First-principles data

* self-localized holes in the peroxide configuration (q = +2) in an amorphous In-Ga-O network with 2 In to every 1 Ga, residing within a few Å of an O atom with states at the top of the valence band, original first shell: In at 2.02, 2.07 and 2.14 Å: HSE06 (relaxed in HSE06) (remark: a learned potential made the glass; not checked against measurements, and a related check on crystals missed; one site in one model) effective U parameter (correlation energy) -1.00 eV
* HZO (#7), hydrogen interstitial defect next to fluorine on the oxygen site (H_{i}–F_{O}), polar orthorhombic phase, Hf and Zr in alternate (001) planes, charge +1, spin 1/2, on the O site with 1 Hf and 2 Zr at a mean 2.11 Å, about C1 symmetry, nucleus: Zr with 7 O at 2.07 to 2.21 Å, 3.34 Å from the atom with the most spin: HSE (remark: not checked against measurements; this charge is never the stable one) ⁹¹Zr quadrupole coupling constant CQ 14.4 MHz, asymmetry parameter η 0.76
* dissociation of adsorbed Al(CH3)I2 into adsorbed Al(CH3)I and an adsorbed I atom on Al-terminated γ-TiAl(110): optB88-vdW//rev-vdW-DF2 (remark: the same calculation in rev-vdW-DF2 missed its lab check) transition-state energy relative to the adsorbed reactant 0.02 eV, apparent activation energy relative to the gas-phase reactant -1.89 eV
* gas-phase bond fission of CBr3I yielding CBr3 + I: r2SCAN-D4//ωB97X-D3(BJ) (remark: not checked against measurements) bond dissociation energy at 0 K 1.44 eV
* the aqueous cleavage of the Si-Sb bond of SiH2(OH)-SbH2 (a cluster model of antimony-doped silicon) by OH⁻, 3 further explicit waters, etchant at 1 mol/L, an alternative to the lowest path found, direct path with no adduct: r2SCAN-D4/SMD//B3LYP-D4 (remark: this method missed its lab check) largest free energy barrier at 25 °C measured from the reactants or any preceding minimum 61.0 kJ/mol
* platinum silicide (#62), freestanding 0.56 nm (100) film, 8-atomic-layer slab, both surfaces Si-terminated, unrelaxed spacing of 0.96 Å to the subsurface Pt layer, T = 300 K, transport along [001]: RPBE on rescaled r2SCAN geometries (remark: not checked against measurements) ballistic electrical conductance per unit transverse length 5.02 G₀/nm, ballistic conductance per unit area 0.685 ×10¹⁵ S/m², (G_bal/A)/(G_bal/A)_bulk 1.78, bulk-normalized conductivity (CRTA, same τ as bulk) 1.34
* the reaction Ni(Cp)* → Ni* + (Cp)* on Al/Ni-terminated NiAl(110) precovered with 2.1 I per nm², 0.94 nm² cell: harmonic transition-state theory on optB88-vdW//rev-vdW-DF2 (remark: the same calculation in rev-vdW-DF2 missed its lab check on clean surfaces' barriers; only an estimate, as no saddle converged) log10 kf(200 °C) in s⁻¹ -3.3, log10 kf(300 °C) in s⁻¹ -0.5, log10 kf(400 °C) in s⁻¹ 1.5, log10 kb (s⁻¹ per site, unit coverages) at 300 °C 9.6
* excess Ir atom in non-crystalline SiO2, midgap Fermi level: DD-PBE0 on r2SCAN geometries (remark: not checked against measurements; a learned potential made the glass) lowest-energy charge state 1 e
* a (001) superlattice of rutile TiO2 and GeO2, 5 and 1 cation planes in turn, stress-free, space group C2/m, the ideal rutile cell's axes a ≤ b: DFT-LDA (remark: not checked against measurements) cell parameter a 4.526 Å, unit-cell dimension b 4.526 Å, lattice parameter c 2.914 Å, volume per formula unit 29.85 Å3, largest absolute difference between a cell angle and 90° 0.1 deg
* In atom occupying the B lattice site of a freestanding h-BN single layer: dielectric-dependent range-separated hybrid r2SCAN (remark: the electrons may not be bound; the conduction band edge is a weakly bound state; such values missed their lab check) (-1/-2) thermodynamic transition level below the conduction band edge 0.18 eV
* platinum (111) surface with adsorbed SiF, surface cell area 1.29 nm²: rev-vdW-DF2 (remark: the surface itself rearranges; at best metastable in rev-vdW-DF2; may be far too high, as forms that rebuild the surface were set aside) work function of the adsorbate-covered surface at 9.3 per nm² 6.19 eV, layer-averaged Bader charge of the adsorbates at a surface density of 9.3 nm⁻² 1.26 e, work function of the adsorbate-covered surface at 10.1 per nm² 5.96 eV, layer-averaged Bader charge of the adsorbates at a surface density of 10.1 nm⁻² 1.17 e
* Mg and Zr co-doped wurtzite AlN (16.7% and 16.7% of cation sites, respectively), (0001) film, in-plane biaxial strain -2%, a single quasi-random Al32Mg8Zr8N48 configuration: GGA-PBEsol (remark: not checked against measurements) unit-cell parameter a 3.186 Å, lattice constant c 5.140 Å